Ni5Si, (010) surface slab, ≈11 Å thick, Ni → Pt substitution at the outermost Ni sites
functional: DFT-LDA
remark: doubtful
work function: 5.26 eV

Au3In, (001) film, about 10 Å thick, with Sn for the outermost In
functional: HSE06 hybrid DFT
work function: 4.60 eV

(101) tetragonal Zr5AgIn4 surface (P4/mmm, No. 123), 9.2 Å thick film
functional: r2SCAN meta-GGA
work function: 3.71 eV

SrAg3Ga2 (C2/m), (110) surface, 8.2 Å film
functional: r2SCAN meta-GGA
work function: 3.29 eV

orthorhombic WOF3 (Cmcm, No. 63), atomically thin sheet, number of layers: 1
functional: r2SCAN+rVV10
work function: 5.54 eV

(001) orthorhombic ScTi3 surface (Pmmn, No. 59), 5.2 Å thick film
functional: HSE06 hybrid DFT
work function: 3.20 eV

Co2GaAl, (110) film, about 8 Å thick, with Mn for the outermost Al
functional: HSE06 hybrid DFT
remark: doubtful
work function: 4.68 eV

(100) tetragonal Hf2MoSi2 surface (P4/mbm, No. 127), 13.2 Å thick film
functional: r2SCAN meta-GGA
work function: 4.12 eV